Calculated properties

compound & case & theory & remark & Cl 2p3/2 chemical shift referenced to gas-phase TaCl5, mean of 5 Cl bonded to Ta [eV] \\
\hline
bare a-InGaZnO4 & Cl atom (bonded to Ta; Cl-Ta 2.32 Å) of intact adsorbed TaCl5, at a coverage of 0.86/nm² & PBEsol ΔSCF on r²SCAN+rVV10 geometries & not checked against measurements; one small patch, and a learned potential made the glass; partly dissociated, with a bond stretched by over 18%; a bond of the surface opens & -1.48 \\